Computed values

r2SCAN+U run on Li2Mn2(SO4)3 [Cm, monoclinic] finished: formation energy = -1.93 eV per atom
r2SCAN+rVV10 run on AcAlCl6 [P-4, tetragonal] finished: formation energy = -2.30 eV per atom
r2SCAN run on BaCd2CoO5 [I4/mcm] finished: formation energy = -1.50 eV per atom
r2SCAN run on BaZn8 [Fm-3m, cubic] finished: formation energy = -0.12 eV per atom
r2SCAN run on Hf3Ti2Pt3C [Cmcm, orthorhombic] finished: formation energy = -0.98 eV per atom
r2SCAN+U run on BiCoF8 [Cmmm] finished: formation energy = -2.00 eV per atom
r2SCAN+rVV10 run on Pb2HgO2Cl2 [C2/m] finished: formation energy = -1.21 eV per atom
r2SCAN run on Rh2Pt5B [P-6m2, hexagonal] finished: formation energy = -0.11 eV per atom
r2SCAN run on La2Ru2Cd [P4/mbm] finished: formation energy = -0.16 eV per atom
PBE run on CrPS4 [C2/m] finished: formation energy = -0.45 eV per atom
PBE run on Sc6FeSb [P21/m] finished: formation energy = -0.33 eV per atom
r2SCAN run on YCu3Al4O12 [P-1] finished: formation energy = -2.32 eV per atom